Calculated properties

PBEsol predicts that Fe6MoTa2 (space group R-3m, #166) has a bulk modulus B of 245 GPa.